| compound | theory | remark | atomic adsorption energy with respect to the isolated atom (negative means binding) [eV] |
|---|---|---|---|
| single F adatom on the Hf(0001) surface | GGA-PBEsol | not checked against measurements | -6.750 |